Simulation summary

* AlB2-type vanadium diboride, [11-20] axis strained uniaxially by +0.75%: DFT (PBE) density of states N(E) averaged over approximately E_F ± 0.2 eV 0.394 states/eV per atom, Fermi velocity averaged over the Fermi surface 4.998 10⁵ m/s